Computed values

We ran HSE06-D3(BJ)//r2SCAN+rVV10 with a ωB97M-V cluster correction on the etch step (*O)3Hf(OH) + HCl(g) → (*O)3HfCl + H2O(g) (HCl replacing OH; Hf in place of the reacting Si atom) on hydroxylated α-cristobalite SiO2(101) (4.9 OH/nm², single silanols) (1.63 nm² cell) (remark: not checked against measurements; a lower adsorbed state, with the proton already passed, may exist) and found that its E_ads = E(surface + reactant) − E(surface) − E(reactant) is -0.53 eV.
We ran RPBE//r2SCAN+rVV10 on the etch step HCl(g) → Cl (on 4 Cu) + H (on 2 Cu) (HCl breaking its H-Cl bond) on clean Cu(100) (1.01 nm² cell) (remark: not checked against measurements) and found that its E_ads of the reactant prior to reaction (more negative = stronger binding) is 0.16 eV and its reaction energy relative to the separated reactants is -0.79 eV.
We ran ωB97M-V//r2SCAN+rVV10 with a CCSD(T) cluster correction on the etch step (*Si)SiF3 + HF(g) → *SiH + SiF4(g) (HF breaking the last Si-Si back bond; once the site has reacted with 2 HF) on H-terminated Si(111) with one H per top-layer Si atom (1.15 nm² cell) (remark: not checked against measurements) and found that its E_ads of the reactant prior to reaction (more negative = stronger binding) is -0.21 eV, its net reaction energy including product desorption, relative to the separated reactants is -1.78 eV, its ΔE_rxn (separated reactants → adsorbed products, before desorption) is -2.07 eV and its E_des(product) is 0.29 eV.
We ran HSE06-D3(BJ)//r2SCAN+rVV10 on the reaction Zn(CH3)2(g) → ZnCH3* + CH3* (dissociative adsorption) at the two atoms of one dimer (bare As and bare As) on clean GaAs(001)-c(4×4)β (the dimer is the middle one of its block, 1.28 nm² cell) (remark: not checked against measurements) and found that its adsorption energy before reaction, E(adsorbed) − E(separated) is -0.60 eV.
We ran HSE06-D3(BJ)//r2SCAN+rVV10 on the ligand transfer F* + SiCl4 → Cl* + SiFCl3, which hands Cl to a top Zn atom (originally bonded to 4 F and 1 O; already with 1 Cl in place of as many F) on fluorinated wurtzite ZnO(10-10), with 11.9 F per nm² (1.34 nm² cell) (remark: not checked against measurements; the surface is metastable, as it has a lower form) and found that its E_ads of the reactant prior to reaction (more negative = stronger binding) is -0.57 eV, its net reaction energy including product desorption, relative to the separated reactants is -0.99 eV, its ΔE_rxn (separated reactants → adsorbed products, before desorption) is -1.52 eV and its E_des(product) is 0.53 eV.
When the reaction SiH4(g) + H* → SiH3* + H2(g) (exchange with a surface group; the molecule's Si atom gives one of its own H atoms to the leaving group, and takes the surface's) at a surface Si atom on H-covered Si(001)-(2×1) whose reaction site has one C atom directly underneath (2.36 nm² cell) is calculated with rev-vdW-DF2//r2SCAN+rVV10 (remark: not checked against measurements), the adsorption energy before reaction, E(adsorbed) − E(separated) is -0.21 eV, the overall reaction energy, from separated reactants to separated products is -0.16 eV, the ΔE_rxn from the separated reactants to the adsorbed products, prior to desorption is -0.20 eV and the energy required to desorb the gaseous product is 0.05 eV.
When the etch step HBr(g) → Br (on 1 Hf) + H (on 1 O) (HBr splitting its H-Br bond, starting over Hf and O) on amorphous HfO2 with an unpassivated surface (1.19 nm² cell) is calculated with r2SCAN+rVV10 (remark: not checked against measurements; one patch of a glass that a learned potential made), the E_ads of the reactant prior to reaction (more negative = stronger binding) is -0.45 eV and the reaction energy relative to the separated reactants is -2.26 eV.
When the reaction S-H* + SiMe3(NMe2) → S-SiMe3* + HNMe2 (first ligand exchange) on zinc-blende ZnS(110), with one H2S for each top Zn, a third of them split into SH and H (1.22 nm² cell) is calculated with HSE06-D3(BJ)//r2SCAN+rVV10 (remark: not checked against measurements; the reference surface relaxed to a lower form), the adsorption energy before reaction, E(adsorbed) − E(separated) is -0.53 eV, the overall reaction energy, from separated reactants to separated products is 1.24 eV, the reaction energy at the most stable site found, from separated reactants to separated products is -0.59 eV, the ΔE_rxn from the separated reactants to the adsorbed products, prior to desorption is 0.76 eV and the energy required to desorb the gaseous product is 0.48 eV.
When the etch step (*Ge)3GeF + HF(g) → (*Ge)2GeF2 + *GeH (HF breaking the Ge-Ge back bond) on Ge(111) surface with each topmost Ge atom bonded to one F atom (1.25 nm² cell) is calculated with r2SCAN+rVV10 (remark: not checked against measurements; a structure isn't fully relaxed), the E_ads = E(surface + reactant) − E(surface) − E(reactant) is -0.41 eV and the product energy relative to the separated reactants is 0.46 eV.
We ran rev-vdW-DF2//r2SCAN+rVV10 on the etch step *ZnBr + HBr(g) → *ZnBr-Br + H (on 1 O) (HBr splitting its H-Br bond; once the site has reacted with 1 HBr) on InGaZnO4 (amorphous, clean surface) (at a site with one Zn that starts bonded to O at 1.95, O at 2.03, O at 2.04 and Br at 2.41 Å, 1.16 nm² cell) (remark: not checked against measurements; one patch of a glass that a learned potential made) and found that its E_ads = E(surface + reactant) − E(surface) − E(reactant) is -0.29 eV and its product energy relative to the separated reactants is -0.78 eV.
When the ligand transfer F* + Hacac → acac* + HF, which hands acac to a top Ga atom (originally bonded to 3 F and 2 O) on fluorinated β-Ga2O3(010), with 11.6 F per nm² (1.37 nm² cell) is calculated with HSE06-D3(BJ)//r2SCAN+rVV10 (remark: not checked against measurements; the surface is metastable, as it has a lower form), the E_ads of the reactant prior to reaction (more negative = stronger binding) is -1.88 eV, the net reaction energy including product desorption, relative to the separated reactants is -0.87 eV, the ΔE_rxn (separated reactants → adsorbed products, before desorption) is -1.40 eV, the E_des(product) is 0.54 eV and the energy of the separated products relative to the separated reactants, in the most stable surface configuration found is -1.08 eV.
When the etch step CF4(g) → CF3 (on 3 Ti) + F (on 3 Ti) (CF4 breaking its C-F bond) on clean Ti(0001) (1.19 nm² cell) is calculated with rev-vdW-DF2//r2SCAN+rVV10 (remark: not checked against measurements; its electronic state is in doubt; r2SCAN+rVV10's magnetism here may be an artefact), the E_ads of the reactant prior to reaction (more negative = stronger binding) is -0.11 eV and the reaction energy relative to the separated reactants is -3.55 eV.
We ran HSE06-D3(BJ)//r2SCAN+rVV10 with a ωB97M-V cluster correction on the etch step (*Ge)(*GeH)(*Si)Si(OH) + H2O(g) → (*Ge)(*GeH)Si(OH)2 + *SiH (H2O breaking the Si-Si back bond) on (100)-oriented Si0.5Ge0.5 with every surface dimer passivated as Si–OH and Ge–H, on alternate sides of the dimer row (at the Si that starts bonded to O at 1.66, Si at 2.36, Ge at 2.40 and Ge at 2.47 Å, whose 2.36 Å bond breaks, 1.22 nm² cell) (remark: not checked against measurements; one random arrangement of the alloy) and found that its E_ads = E(surface + reactant) − E(surface) − E(reactant) is -0.63 eV and its product energy relative to the separated reactants is -0.66 eV.
When the etch step NF3(g) → 3 F (each on 1 Ga) + N (on 1 N), which frees N2 (NF3 breaking its N-F bond) on GaN(10-10) (clean surface) (0.99 nm² cell) is calculated with rev-vdW-DF2//r2SCAN+rVV10 (remark: not checked against measurements), the E_ads = E(surface + reactant) − E(surface) − E(reactant) is -0.28 eV and the product energy relative to the separated reactants is -7.63 eV.
We ran r2SCAN+rVV10 on the etch step Br2(g) → Br (on 1 Mg) + Br (on 1 O) (Br2 breaking its Br-Br bond) on MgO(100) (clean surface) (1.41 nm² cell) (remark: not checked against measurements) and found that its E_ads = E(surface + reactant) − E(surface) − E(reactant) is -0.89 eV.
We ran RPBE//r2SCAN+rVV10 on the reaction PH3(g) → PH2* + H* (dissociative adsorption; PH2 goes to the Si atom and H to the Ga atom) at the two atoms of one dimer (bare Si and bare Ga) on clean Si(001)-2x1 (2.36 nm² cell) (remark: not checked against measurements; the adsorbed state is at another site) and found that its adsorption energy before reaction, E(adsorbed) − E(separated) is -0.64 eV.
When the ligand transfer O* + NbCl5 → O-NbCl4* + Cl*, which hands Cl to a top Al atom (originally bonded to 3 O) on clean (0001)-oriented α-Al2O3 slab (1.37 nm² cell) is calculated with r2SCAN+rVV10 (remark: not checked against measurements), the E_ads of the reactant prior to reaction (more negative = stronger binding) is -3.01 eV, the reaction energy relative to the separated reactants is -3.52 eV and the reaction energy from the separated reactants to the product, at the best site found is -4.01 eV.
When the etch step (*N)2(*NH)Si(NH2) + HF(g) → (*N)2(*NH)SiF + NH3(g) (HF replacing NH2, with a neighbouring group of the surface as the proton's relay) on amorphous Si3N4 functionalized with NH2 (4.3/nm²) and NH (4.3/nm²) (at the Si that starts bonded to N at 1.71, N at 1.71, N at 1.81 and N at 1.85 Å, whose 1.71 Å bond breaks, 1.16 nm² cell) is calculated with RPBE//r2SCAN+rVV10 (remark: not checked against measurements; one patch of a glass that a learned potential made; one site of one small amorphous model; the surface is metastable, as it has a lower form), the E_ads = E(surface + reactant) − E(surface) − E(reactant) is -0.26 eV.
When the reaction Ga(C2H5)3(g) + H* → Ga(C2H5)2* + C2H6(g) (exchange with a surface group; the molecule's C atom bonds to the surface group's H atom, and the rest of the molecule stays on the surface) at a surface N atom on hydrogen-covered AlN(000-1) (H on three top atoms in four, 1.00 nm² cell) is calculated with rev-vdW-DF2//r2SCAN+rVV10 (remark: not checked against measurements), the adsorption energy before reaction, E(adsorbed) − E(separated) is -1.57 eV, the overall reaction energy, from separated reactants to separated products is -1.05 eV, the ΔE_rxn from the separated reactants to the adsorbed products, prior to desorption is -1.33 eV and the energy required to desorb the gaseous product is 0.28 eV.
We ran rev-vdW-DF2//r2SCAN+rVV10 on the ligand transfer Cl* + HI → I* + HCl, which hands I to a top Ni atom (originally bonded to 5 Cl) on (10-14) surface of NiCl2 (1.44 nm² cell) (remark: not checked against measurements) and found that its E_ads of the reactant prior to reaction (more negative = stronger binding) is -0.39 eV, its net reaction energy including product desorption, relative to the separated reactants is -0.20 eV, its ΔE_rxn (separated reactants → adsorbed products, before desorption) is -0.43 eV and its E_des(product) is 0.23 eV.
When the reaction N-H* + SiMe3(NMe2) → N-SiMe3* + HNMe2 (first ligand exchange) on TiN(111), with a full layer of NH in the places of the next N (0.93 nm² cell) is calculated with RPBE//r2SCAN+rVV10 (remark: not checked against measurements), the adsorption energy before reaction, E(adsorbed) − E(separated) is 0.38 eV, the overall reaction energy, from separated reactants to separated products is 1.37 eV, the reaction energy at the most stable site found, from separated reactants to separated products is 0.48 eV, the ΔE_rxn from the separated reactants to the adsorbed products, prior to desorption is 1.63 eV and the energy required to desorb the gaseous product is -0.26 eV.
When the ligand transfer F* + TiCl4 → Cl* + TiFCl3, which hands Cl to a top Zr atom (originally bonded to 5 F and 3 O) on fluorinated monoclinic ZrO2(-111), with 18.0 F per nm² (1.33 nm² cell) is calculated with rev-vdW-DF2//r2SCAN+rVV10 (remark: not checked against measurements; the starting site has a lower form; the surface is metastable, as it has a lower form), the E_ads of the reactant prior to reaction (more negative = stronger binding) is -0.51 eV, the ΔE_rxn (separated reactants → adsorbed products, before desorption) is -0.17 eV and the energy of the separated products relative to the separated reactants, in the most stable surface configuration found is 0.19 eV.
We ran HSE06-D3(BJ)//r2SCAN+rVV10 on the reaction SiHCl3(g) → SiHCl2* + Cl* (dissociative adsorption) at the two atoms of one dimer (bare Si and bare Si) on H-precovered Si(001)-(2×1), reaction site excepted, with one Sn atom as the nearest non-bonded top-layer neighbour of like type (2.36 nm² cell) (remark: not checked against measurements) and found that its adsorption energy before reaction, E(adsorbed) − E(separated) is -0.54 eV and its reaction energy from separated reactants to product is -2.66 eV.
When the etch step HCl(g) → Cl (on 1 Ti) + H (on 1 Si and 1 Ti) (HCl breaking its H-Cl bond) on bare C54-TiSi2(001) (1.57 nm² cell) is calculated with RPBE//r2SCAN+rVV10 (remark: not checked against measurements; the surface is metastable, as it has a lower form), the E_ads of the reactant prior to reaction (more negative = stronger binding) is -0.09 eV and the reaction energy relative to the separated reactants is -1.44 eV.
When the etch step CH3F(g) → CH3 (on 3 Co) + F (on 3 Co) (CH3F breaking its C-F bond) on bare Co(0001) (0.84 nm² cell) is calculated with rev-vdW-DF2//r2SCAN+rVV10 (remark: not checked against measurements), the E_ads of the reactant prior to reaction (more negative = stronger binding) is -0.20 eV and the reaction energy relative to the separated reactants is -1.39 eV.
We ran rev-vdW-DF2//r2SCAN+rVV10 on the etch step CHF3(g) → CHF2 (on 1 Pd) + F (on 3 Pd) (CHF3 breaking its C-F bond) on bare Pd(111) (1.05 nm² cell) (remark: not checked against measurements; its electronic state is in doubt) and found that its E_ads of the reactant prior to reaction (more negative = stronger binding) is -0.17 eV and its reaction energy relative to the separated reactants is 0.53 eV.
When the ligand transfer F* + SiCl4 → Cl* + SiFCl3, which hands Cl to a top Al atom (originally bonded to 5 F) on α-AlF3(01-12) at its fivefold site (1.92 nm² cell) is calculated with RPBE//r2SCAN+rVV10 (remark: not checked against measurements), the E_ads of the reactant prior to reaction (more negative = stronger binding) is 0.39 eV and the ΔE_rxn (separated reactants → adsorbed products, before desorption) is 0.95 eV.
When the reaction SiH4(g) → SiH3* + H* (dissociative adsorption) at the two atoms of one dimer (bare Si and bare Si) on clean Si(001)-2x1, one As in the nearest non-bonded like site of the top layer (2.36 nm² cell) is calculated with RPBE//r2SCAN+rVV10 (remark: not checked against measurements), the adsorption energy before reaction, E(adsorbed) − E(separated) is 0.16 eV and the reaction energy from separated reactants to product is -1.75 eV.